Calculated properties

| Compound | Symmetry | Functional | Bulk modulus K [GPa] |
|---|---|---|---|
| SrPdPt₂O₆ | Cmmm, #65 | SOGGA | 197 |
| ScIrCu | Cmcm | PET-OMAD-S (machine-learned potential) | 150 |
| LaInTe | P4/nmm, #129 | PET-OMat-S (machine-learned potential) | 42 |
| Na₂BaSnCl₆ | R3, #146 | GGA-PBEsol | 19 |
| B₅N₃Sb₂ | Imm2, #44 | PET-OMAD-S (machine-learned potential) | 81 |
| Cu₅Ag | P6̄m2, #187 | PET-OMAD-S (machine-learned potential) | 146 |
| Fe₂Pd | Cmmm, #65 | GGA-PBEsol | 192 |
| Ag₂GaBTeSe₃ | P1, #1 | PET-OMAD-S+D3(BJ) (machine-learned potential) | 60 |
| Sc2GaAlN4 | P2/m | GGA-PBEsol | 227 |
| In₃BN₂SbP | Cm, #8 | PET-OMAD-S (machine-learned potential) | 87 |
| Ga₃AlBN₅ | R3m, #160 | GGA-PBEsol | 208 |
| SrMoF₆ | R3̄, #148 | GGA-PBEsol | 43 |